Simulation summary

Compound	Space group	Case	Theory	Remark	Work function Φ [eV]
Sc₂RuZn₂	No. 139	(1 0 1) surface plane, 6.3 Å film	r2SCAN+SOC	-	3.3
ZrRhAg₂	No. 139	(1 0 0) surface plane, 7.6 Å film	HSE06	doubtful	4.1
TaAu₅	No. 12	(1 0 0) surface plane, 11.9 Å film	vdW-DF3-opt1	-	4.8
Au3Sn2Sb	-	(110) film, about 13 Å thick (on the ordered crystal's own axes)	HSE06	-	4.4
Zr₅Fe₄Rh	No. 123	(1 0 1) surface plane, 12.4 Å film	PBEsol	-	4.0
chromium sesquioxide (Cr₂O₃)	-	slab model of the (010) surface, about 8 Å thick, with Mn for the outermost Cr	r2SCAN	-	4.6
Ca₈PtIn₂	No. 12	(0 0 1) surface plane, 6.7 Å film	PBEsol	-	3.1
VB₃	No. 12	(0 0 1) surface plane, 5.5 Å film	HSE06	-	4.4
PtNiZn₃	No. 15	(0 0 1) surface plane, 6.4 Å film	r2SCAN+rVV10	-	4.9
SrAu₃Sn₃	No. 59	(0 1 0) surface plane, 11.2 Å film	HSE06	-	4.0
SnPtO4	Cmmm	(010) surface, 9.9 Å film	optB88-vdW	doubtful	6.3
ScNi	No. 221	(1 1 0) surface plane, 17.7 Å film	PBEsol	-	3.6
Sc₃IrGa₂Al₃	-	slab model of the (10-10) surface, about 12 Å thick (on the ordered crystal's own axes), with Sn for the outermost Ga	r2SCAN	-	3.7
La₄Zn₂O	No. 139	(0 0 1) surface plane, 21.8 Å film	HSE12	-	2.1
TiTaNb2N4	P4mm	(110) surface, 6.5 Å film	r2SCAN+D3(BJ)-ATM	-	2.7
HfPdIn	No. 189	(10-10) surface plane, 19.7 Å film	HSE06	-	4.2
Ag2In	-	(101) film, about 8 Å thick ({610} on the underlying cubic axes), with Sn for the outermost In	HSE06	-	4.4
Y5TiN6	C2/m	(010) surface, 10.1 Å film	PBEsol	-	2.7
Zr2Rh2Au	P4/mbm	(100) surface, 3.7 Å film	HISS	-	3.9
Hf₄Zr₂CN₅	No. 12	(0 1 0) surface plane, 14.5 Å film	r2SCAN	-	3.0
La₂Pd₆Al	No. 166	(10-11) surface plane, 9.6 Å film	optB86b-vdW	-	4.0
HfNi₂Si₂	No. 129	(1 0 0) surface plane, 3.7 Å film	LDA	-	4.7
LaCo4B4	P42/n	(001) surface, 5.6 Å film	r2SCAN+rVV10	-	4.0
SrMg₂Ag₂Sn₂	No. 166	(10-10) surface plane, 6.8 Å film	r2SCAN+D3(BJ)	-	3.9